Simulation summary

Calculations on the (11-20) surface of NiTe (R3m) (10.3 Å film) with r2SCAN yield a mean distance to the nearest neighbour of 2.485 Å, a distance between the film's outermost nuclei of 9.006 Å and a shortest distance between two atoms of 2.452 Å. With HSE06, we obtain for the (001) surface of YRu4P2 (P42/mnm) (7.5 Å film) (remark: doubtful: it includes the strain energy of another functional's geometry) a surface energy of 2.44 J/m2. With PBEsol, we obtain for BaCu4P2 (No. 10) a density of states within about 0.4 eV of the Fermi level of 0.362 states/eV per atom. With HSE06, we obtain for Au12CuIn3 (No. 123) a density of states within about 0.4 eV of the Fermi level of 0.267 states/eV per atom.